When Mg2SeI2 (P-3m1) is calculated with r2SCAN+rVV10, the magnetic moment is 0.0 μB per atom. When Au3TaSe4 (P-43m) is calculated with r2SCAN+rVV10, the formation energy is -0.3 eV per atom. We ran DFT (r2SCAN) on LiHgVO4 (P1) and found that its magnetic moment is 0.0 μB per atom. When CePd2Al5 (Immm) is calculated with DFT (r2SCAN), the density is 5.52 g/cm³, the energy above competing phases is 11 meV/atom, the cohesive energy is 4.49 eV/atom and the states at Fermi level is 0.32 per eV per atom. We ran DFT (r2SCAN) on VFeP (Pnma) and found that its volume is 11 Å³ per atom. When BiCuCr2O6 (Imm2) (transition: Curie) is calculated with r2SCAN linear response, mean field, the mean-field Curie temperature by linear response is 491 K. When Na2FeO3 (Cc) is calculated with DFT (r2SCAN), the largest atomic moment is 2.85 μB, the magnetisation is 0.00 T and the lead of parallel spins over the best other order is -104 meV per magnetic atom. We ran DFT (r2SCAN) on CaEu(CO3)2 (R-3) and found that its formation energy is -2.4 eV per atom. We ran DFT (r2SCAN) on RbRaBr3 (Pnma) and found that its formation energy is -2.3 eV per atom. When Mg2ScRuO6 (Pc) is calculated with DFT (r2SCAN), the largest atomic moment is 1.50 μB, the magnetisation is 0.00 T and the lead of parallel spins over the best other order is -15.6 meV per magnetic atom. We ran DFT (PBE) on Ba2Y2S5 (C2/m) and found that its magnetic moment is 0.0 μB per atom. We ran hybrid DFT (HSE06) on NaRaSeF (P4/nmm) and found that its calculated least direct gap is 3.41 eV, its density is 5.58 g/cm³ and its energy above competing phases is 36 meV/atom. We ran DFT (PBE) on Zr5Sn3Ge (P63/mcm) (species: H2, start: crystal) and found that its energy given off on taking up H2 is 0.59 eV per molecule and its mass that the first step takes up as H2 is 0.51 %. We ran r2SCAN+rVV10 on YbYAs (I4/mmm) and found that its formation energy is -1.1 eV per atom. We ran r2SCAN+rVV10 on CaV3Sb4 (Fmmm) and found that its calculated band gap is 0.0 eV. We ran DFT (r2SCAN) on ZnCl2 (Fd-3m) and found that its density is 3.51 g/cm³, its energy above competing phases is 38 meV/atom and its cohesive energy is 2.70 eV/atom. In the lab, ZnCl2 (phase not stated) shows a density of 2.91 g/cm³ and a cohesive energy of 2.67 eV per atom. When tristrontium silicate (P4/ncc) (non-spin-polarized) is calculated with DFT (r2SCAN), the formation energy is -3.2 eV per atom. When aluminium vanadate (P-1) is calculated with DFT (r2SCAN), the magnetic moment is 0.0 μB per atom. We ran r2SCAN+rVV10 on PtTi2O6 (P-31m) and found that its shear modulus is 37 GPa and its Young's modulus is 94 GPa. When Na5Fe4O9 (Imm2) is calculated with r2SCAN+U, the calculated band gap is 1.5 eV. When BaCuVSe4 (I-4) is calculated with hybrid DFT (HSE06), the calculated least direct gap is 1.89 eV. We ran r2SCAN+U on Li3CoMn2O6 (C2) and found that its density is 4.44 g/cm³ and its energy above competing phases is 26 meV/atom. We ran DFT (r2SCAN) on LaOsTcO6 (P-31c) and found that its calculated band gap is 1.3 eV. When elpasolite Cs2NaCeF6 is calculated with harmonic phonons (r2SCAN+U, with PBEsol+U's Born charges), the lowest optical phonon at Γ (negative if imaginary) by r2SCAN+U is 51 cm⁻¹, the highest phonon at Γ without the LO shift by r2SCAN+U is 458 cm⁻¹, the lowest phonon among the waves that double the cell (negative if imaginary) by r2SCAN+U is 43 cm⁻¹, the most imaginary phonon (negative, or 0 if there is none) by r2SCAN+U is 0 cm⁻¹, the top of the phonon spectrum by r2SCAN+U is 458 cm⁻¹ and the mean phonon frequency by r2SCAN+U is 165 cm⁻¹.